BiSbSeTe2, sheet by vdW-DF2 (remark: doubtful) => electron affinity χ 5.52 eV
WMo2S6, sheet, under an in-plane biaxial strain of +4.5% by HISS => electron affinity χ 5.19 eV